formula & case & functional & remark & C 1s core-level binding energy (CLBE, from the surface's pre-adsorption vacuum level, aligned to one measured peak) [eV] \\
\hline
(101)-oriented α-cristobalite SiO$_{2}$ with a single-silanol surface concentration of 4.9 × 10¹⁴ cm⁻² & C atom (in C4H10GaO3; bonded to 3 H and C; one of 2 alike) of the adsorbed product of the step O-GaEt2* + O3 → O-GaEt(OOOEt)* (earlier: GaEt3 binds at O-H and loses Et as C2H6), surface coverage 0.61 nm⁻² & r²SCAN ΔSCF on r²SCAN+rVV10 geometries & its lab check passed, but had no case like this; the product may have lower forms & 290.05 \\